[r2SCAN meta-GGA] intermetallic WFePd14 (P4/mmm): μ_0M = 0.22 T, spin polarisation at the Fermi level = -17 %
[r²SCAN+U] Cs2AgFe3F12 (cesium silver iron fluoride) (P-1): μ_0M = 0.20 T